DFT results

## Au4BSi (C2/m)
r²SCAN+rVV10 results
remark: doubtful: it includes the strain energy of another functional's geometry
energy of formation: 0.35 eV/atom

## ScTiP2 (R-3m)
DFT (LDA) results
volume: 16.0 Å³/atom

## CaLaPd2As2 (P-3m1), -2.25% biaxial strain in the (0001) plane
BEEF-vdW results
density of states within about 0.2 eV of the Fermi level: 0.236 states/eV per atom

## Sn7Te (Fm-3m)
MACE-MPA-0 (machine-learned potential) results
lowest optical phonon at the zone centre (negative if imaginary): -32.89 cm⁻¹

## Mn3Ir13 (Amm2)
PET-OMat-S (machine-learned potential) results
remark: not the ground state
shear modulus (Hill average): 175.0 GPa
Young's modulus (Hill average): 419.1 GPa
Poisson's ratio (Hill average): 0.198
longitudinal speed of sound in a polycrystal: 4.878 km/s
transverse speed of sound in a polycrystal: 2.994 km/s
elastic Debye temperature: 406.6 K

## Y3Rh2ZnIn3 (P-62m)
DFT-PBEsol results
volume: 20.8 Å³/atom

## FeTlAl (I4mm)
PET-OMat-S (machine-learned potential) results
lowest optical phonon at the zone centre (negative if imaginary): 70.81 cm⁻¹

## Pd12AuSn3 (P4/mmm), +2% uniaxial deformation along [001]
SOGGA results
density of states within about 0.4 eV of the Fermi level: 0.736 states/eV per atom
energy relative to the unstrained cell: 1.847 meV/atom
uniaxial stress, positive in tension: 2.131 GPa

## Mn2IrCo2PdGa2 (Pmmm)
PBEsol+DMFT results
largest lasting moment of a d shell in the paramagnet: 3.716 μB
largest instantaneous moment of a d shell: 3.847 μB

## SnPtS2Te2 (Imm2)
PET-OMAD-S (machine-learned potential) results
volume: 25.5 Å³/atom

## ordered CuInS1.5Te0.5 (C2)
DFT-PBEsol results
volume: 22.7 Å³/atom

## LaInH6 (R-3m)
optB86b-vdW results
energy of formation: 0.00 eV/atom

## Y6WO12 (R-3)
DFT-HSE06 results
calculated band gap: 4.64 eV

## TiCoIrPt (P4222)
N12 results
net moment: 0.36 μB/atom

## orthorhombic Bi2Se3 (Pnma), uniaxially strained by +1.5% along [010], zero transverse strain
DFT-PBEsol results
energy relative to the unstrained cell: 1.375 meV/atom
uniaxial stress, positive in tension: 1.097 GPa

## MgLi2GeSe4 (I-42m)
DFT-PBEsol results
energy of formation: -0.87 eV/atom

## Ca8Ni3Pb (Pm)
DFT-PBEsol results
energy of formation: -0.14 eV/atom

## Fe5Ni6Al (Immm)
DFT-HSE06 results
calculated band gap: 0.00 eV

## ordered PtSi0.5Sn0.5 (Fdd2)
DFT-r2SCAN results
calculated band gap: 0.00 eV

## YZnAl4 (F-43m)
mBEEF results
calculated band gap: 0.00 eV

## AlB4Sb5 (Imm2)
MACE-MPA-0 (machine-learned potential) results
bulk modulus: 103 GPa

## HfZr3N4 (C2/m), +0.75% uniaxial strain along [100]
DFT-r2SCAN results
density of states within about 0.2 eV of the Fermi level: 0.307 states/eV per atom
energy relative to the unstrained cell: 0.687 meV/atom
uniaxial stress, positive in tension: 2.583 GPa

## ordered Mg0.25Zn0.75S0.75Te0.25 (P3m1), +4.5% shear deformation between [0001] and [1-100]
SCAN results
calculated band gap: 0.74 eV

## ordered PbZnSe1.75Te0.25 (P3m1)
DFT-PBEsol results
energy of formation: -0.42 eV/atom

## ordered Cd0.75Hg0.25S0.5Se0.5 (R3m), biaxial ε_∥ = +1.6%, (11-20) plane
DFT-r2SCAN results
calculated band gap: 0.48 eV

## Ba2LaTaO6 (R-3), -1.5% biaxial strain in the (11-20) plane
HSE06+BSE results
remark: doubtful: the cells may differ in a second way, such as a distortion that only some of them made, so their differences needn't come from the stated change
binding energy of the lowest direct exciton: 0.612 eV

## GeSn3S6Te2 (P3m1)
HSE06+D3(BJ) results
remark: doubtful: it includes the strain energy of another functional's geometry
energy of formation: -0.35 eV/atom

## CsNbO3 (P4mm)
DFT-HSE06 results
calculated smallest direct gap: 3.930 eV

## Ge2Sn3ZnO6 (P4mm)
rVV10 results
hole mass (harmonic mean over directions): 1.342 m_e

## BaZrS4 (C2/c), in the BaTiS4 lattice
GLLB-SC results
calculated band gap: 3.12 eV

## hexagonal Co3N, biaxial ε_∥ = -1.6%, (10-10) plane
DFT-PBEsol results
lattice constant c: 4.205 Å
density: 8.717 g/cm³
mean distance to the nearest neighbour: 1.832 Å
shortest distance from N to its first shell of neighbours: 1.828 Å
longest distance from N to its first shell of neighbours: 1.847 Å
strain normal to the (10-10) plane: 1.743 %
experiment: unstrained Co3N (hexagonal close-packed): density 7.92 g/cm³

## AgCu4NiSn2 (Pmm2), -3% uniaxial deformation along [010]
MACE-MPA-0 (machine-learned potential) results
volume: 14.8 Å³/atom